Computed values

Crystal; Space group; System; Theory; Remark; Result
gaseous Mg(acac)2; -; acac: acetylacetonato; PBE0-D3(BJ); -; "Mg-L bond length (L bound through O) 1.942 Å; IAO charge on the central Mg 1.66 e; q(Mg) of the central atom from Bader analysis 1.77 e"
amorphous ternary oxide containing indium and gallium in a mole ratio of 3 to 1; -; "In atom (neighbours O at 2.17, 2.24, 2.24, 2.24 and 2.31 Å; nearest metal Ga at 2.96 Å; 1.95 Å from the defect) with the most spin in its sphere at an O vacancy holding one H (charge 0; as H on metal; the missing O was bonded to 4 In; nearest metals In at 1.9 Å, In at 2.0 Å, In at 2.4 Å, In at 3.8 Å and In at 3.8 Å)"; LAK on r2SCAN geometries; "not checked against measurements; a learned potential made the glass; it may ionize in a larger cell; the isotropic part lacks core polarization; this form is never the stable one in HSE06"; "¹¹⁵In hyperfine tensor average (A_xx + A_yy + A_zz)/3 4155 MHz; smallest-magnitude principal value of the ¹¹⁵In hyperfine tensor 4080 MHz; ¹¹⁵In hyperfine coupling tensor principal component (intermediate in magnitude) 4082 MHz; ¹¹⁵In A-tensor principal value (largest by absolute value) 4302 MHz"
bare NiSi(010), in the setting Pnma, whose b is the shortest axis; -; "F atom (bonded to Si of the surface; one of 2 alike) of reacted F2 (split into 2 × F (on Si)), coverage 0.89 per nm²"; r2SCAN+rVV10; "the thin slab distorts; the surface is metastable, as it has a lower form; other products may be lower"; "d(F–Si_surf) 1.60 Å; perpendicular height above the outermost heavy atom of the adsorbate-free substrate 1.6 Å"
CpH adsorbed on Al-terminated RuAl(100); -; -; rev-vdW-DF2; this method missed its lab check on binding energies; "free energy of adsorption with harmonic vibrational contributions at 200 °C and 10 Pa -0.16 eV; free energy of adsorption with harmonic vibrational contributions at 300 °C and 10 Pa 0.12 eV; free energy of adsorption with harmonic vibrational contributions at 400 °C and 10 Pa 0.40 eV"
RuTaSi; Ima2; r2SCAN structure, axes c < a < b; HSE06; -; G/A (ballistic) across (111) 0.287 ×10¹⁵ S/m²
the Σ25 (430)[001] symmetric tilt grain boundary in diamond-cubic Ge; -; -; r²SCAN; may depend on the cell's size; radius of the largest interstitial hole, to the nearest nucleus 2.66 Å
gaseous MoCpBr2; -; name: dibromo(cyclopentadienyl)molybdenum; ωB97X-D3(BJ); -; "net atomic charge of molybdenum in the Hirshfeld scheme 0.47 e; Hirshfeld (stockholder) charge of coordinated cyclopentadienyl 0.11 e; q_Hirshfeld per Br atom -0.29 e; unpaired spin population on molybdenum from Hirshfeld analysis 2.46; sum of Hirshfeld atomic spin populations over the Cp ligand 0.21; Hirshfeld spin on each Br 0.17"
InGaZnO4; P2/m; N on O's site, with its cations ordered, on the O site with 2 Ga + 2 Zn neighbours at a mean 1.99 Å, net spin 2 μB at charge +3 and 1 μB at charge +2; HSE06; "one charge is never the lowest (negative U); the spin is unsure; an unsure charge correction; such barriers missed their lab check, and real ones can be far lower"; "Marcus barrier for electron capture in charge state +3 0.04 eV; classical hole capture barrier at charge +2 from the configuration coordinate diagram 0.02 eV; ΔE_b for h⁺ capture (Marcus), initial charge state +2 0.03 eV"
monoclinic ZrO2; P21/c; Al on Zr's site, net spin 1 μB at charge 0 and 0 μB at charge -1; r²SCAN; "the same atoms are lower as another defect; from an extrapolated curve; such values missed their lab check"; "reorganization energy in charge state 0, from the optimized geometry of charge state -1 0.66 eV; HR factor, q = 0, starting at the q = -1 geometry 16"
ScAl3; Pm-3m; Ru on the Al site; r²SCAN; -; "Ω_rel (supercell size: 216 sites) -2.8 Å3; shortest defect–Al distance 2.76 Å; Bader charge on the Ru point-defect atom -2.47 e"
the gas-phase dissociative electron attachment e⁻ + InCl2(Me-amd) → InCl(Me-amd) + Cl⁻; -; Me-amd: N,N'-dimethylacetamidinato; r2SCAN-D4//ωB97X-D3(BJ); not checked against measurements; thermodynamic threshold (T = 0 K) 0.40 eV
NiZr2P2; P63/mmc; r2SCAN structure; PBEsol; -; ⟨v_F⟩ 4.97 ×10⁵ m/s
a-HfO2 with a surface OH coverage of 6.7 per nm²; -; "reaction C4H10N* + H2O → BuNH2 + OH* at a full inhibitor layer of butylamine (bound by BuNH2 + OH* → C4H10N* + H2O; 4.2 per nm²), 1.19 nm² cell"; ωB97M-V//r2SCAN+rVV10; "r2SCAN+rVV10 missed its lab check on layers' densities and losses; a higher saddle may lie on the way; a lower path may exist; an unconfirmed saddle; one patch of a glass that a learned potential made"; "E_TS − E_IS, with the adsorbed state as initial state (IS) 0.99 eV; TS energy relative to separated reactants 0.26 eV"
gas-phase reaction ZnH(SH) → ZnH + SH; -; -; ωB97M-V//PBE0-D3(BJ); not checked against measurements; "bond dissociation enthalpy, ΔH_298 362.8 kJ/mol; Gibbs free energy of reaction at 298 K and 1 bar 324 kJ/mol; Gibbs free energy of reaction at 500 K and 1 bar 297 kJ/mol; Gibbs free energy of reaction at 700 K and 1 bar 271 kJ/mol"
amorphous InGaZnO_x (In/Ga/Zn molar ratio 1/1/4); -; "O atom (bonded to 1 In and 3 Zn; 3.41 Å from the defect) at an O vacancy (charge +2; the missing O was bonded to 1 In and 3 Zn; nearest metals Zn at 2.0 Å, Zn at 2.3 Å, In at 2.4 Å, Zn at 2.6 Å and Zn at 3.3 Å)"; r²SCAN; "not checked against measurements; a learned potential made the glass; without the cell's charged background, about 0.2 eV higher per unit of positive charge; with the core hole its sign may differ"; "ΔE_B(O 1s, initial state) with respect to the pristine-film O average 0.17 eV; O 1s binding energy shift in the initial-state approximation, relative to the same atom without the defect -0.06 eV"
a-Al2O3/a-In3GaZn2O8 stack; -; "Al atom (bonded to 5 O at 1.83 to 1.89 Å; 2.6 Å from the defect's centre; 4.9 Å into the amorphous Al2O3 from the interface) at interstitial H (charge +1; 4.1 Å into the amorphous Al2O3 from the interface) in a stack"; HSE06 ΔSCF; "atoms' shifts narrowly missed their lab check; one small model of the interface; includes a wider rearrangement of the stack; the frozen core made Al's shifts 12% off in test molecules"; Al 2p CLS vs. mean BE inside defect-free a-Al2O3 0.61 eV
atomic F adsorbed on bare Ag(111); -; coverage 0.87 per nm²; r2SCAN+rVV10; -; shortest bond from adsorbate F to surface Ag 2.29 Å
CuNi2Ti; Pmmn; with the a axis shorter than b; r2SCAN + SOC; not checked against measurements; "ρλ along the a axis at constant λ 9.05 ×10⁻¹⁶ Ω m²; b-axis ρ₀λ figure of merit in the constant-mean-free-path approximation 10.2 ×10⁻¹⁶ Ω m²; c-axis ρ₀λ figure of merit in the constant-mean-free-path approximation 22.1 ×10⁻¹⁶ Ω m²; product of bulk resistivity and electron mean free path, averaged over current directions, with constant mean free path 11.8 ×10⁻¹⁶ Ω m²"
atomic Ir adsorbed on Ir(111) precovered with 3.9 CO per nm²; -; 1.03 nm² cell; rev-vdW-DF2; -; "net adsorbate charge (Bader partitioning of the electron density) -0.05 e; ΔΦ (after minus before adsorption) -0.36 eV; highest-frequency harmonic mode of the adsorbate 161 cm-1"
Si3N4; -; PKA on the N sublattice, β-Si3N4 structure, off the threefold axes, bonded to 3 Si, 182-atom cell at 0 K, kicked about 3° off [11-20], 60° from pointing at a bonded neighbour, on a line that passes 1.4 Å from the N atom 2.5 Å ahead, one trajectory after a recoil of 24.8 eV; r2SCAN molecular dynamics; -; "E_kin of the PKA at 26.78 fs 4.08 eV; E_kin of the PKA at 39.28 fs 1.35 eV; E_kin of the PKA at 58.03 fs 1.64 eV; E_kin of the PKA at 86.48 fs 0.14 eV; E_kin of the PKA at 129.68 fs 0.22 eV; E_kin of the PKA at 197.01 fs 0.11 eV"
bare Ru(0001) surface; -; "C atom (in C2H6Pt; bonded to 3 H and Pt; one of 2 alike) of reacted Pt(MeCp)Me3 (split into C2H6Pt (on Ru), C6H7 (on Ru) and CH3 (on Ru)), coverage 0.99 per nm²"; r2SCAN ΔSCF on r2SCAN+rVV10 geometries; "its lab check passed, but had no case like this; other products may be lower"; C 1s BE (vs. E_F, one-point calibration to experiment) 283.32 eV
MoSi2; I4/mmm; isolated 1.13 nm thick (110) slab, 5 atomic layers, with 5.6 O atoms/nm² adsorbed in an ordered layer on the top face, 300 K, current along [1-10]; RPBE on rescaled r2SCAN geometries; not checked against measurements; "ballistic conductance per unit width 4.07 G₀/nm; ballistic conductance per unit cross-sectional area 0.276 ×10¹⁵ S/m²; ratio of ballistic conductance per cross-sectional area to that of the bulk 2.38; fraction of bulk conductivity at the same constant scattering time 1.42; ballistic conductance ratio G/G_clean (same crystallographic direction) 0.719"
V_O defect in amorphous In-Ga oxide, In/Ga = 1/1; -; -; HSE06 (relaxed in HSE06); "a learned potential made the glass; probably too shallow; leaves out levels buried in the valence band; some of its traps are shallow in r2SCAN, and may ionise in a larger cell"; standard deviation across sites of the occupied Kohn–Sham defect state energy, in the 0 charge state 0.36 eV
a-Al2O3 with a surface OH coverage of 7.2 per nm²; -; "reaction O-H* + Mo(PhEt)2 → O-Mo(PhEt)(PhEt·H)* (Mo(PhEt)2 = bis(ethylbenzene)molybdenum) at a full inhibitor layer of (dimethylamino)trimethylsilane (bound by SiMe3(NMe2) + H* → SiC3H9* + C2H7N; 2.7 per nm²), less one molecule per cell,, 1.11 nm² cell, gas at 10 Pa"; transition-state theory on optB88-vdW//r2SCAN+rVV10; "not checked against measurements; crowded by its periodic images; one patch of a glass that a learned potential made; the product can fall back, so it assumes a further step that takes 1 s; the slab has a lower form; with estimated vibrations"; "log10 of the net rate per site in s⁻¹ at 150 °C, ignoring competing reactions -15.1; log10 of the net rate per site in s⁻¹ at 250 °C, ignoring competing reactions -15.2; log10 of the net rate per site in s⁻¹ at 350 °C, ignoring competing reactions -15.4"